Compound  Symmetry  System  Method  Migration barrier for Be by vacancies along the easiest path, by HSE06 [eV]
Be4SiN4  No. 51  ion: Be, by: vacancy, directions: 1  a search for hops corrected in HSE06 (with a learned potential, which alone relaxed some or all structures)  0.57